Calculated properties

With DFT-r2SCAN, we obtain for Co substituting for Ti at the I2 intrinsic stacking fault on (0001) in Ti (titanium) (P63/mmc, no. 194) (remark: this method probably overstates the magnetism) a nearest-neighbour distance of Co at the site closest to the fault plane of 2.855 Å, a dNN(Co) far from the fault of 2.624 Å and a relaxation volume at a bulk-like site far from the fault plane of -6.5 Å3.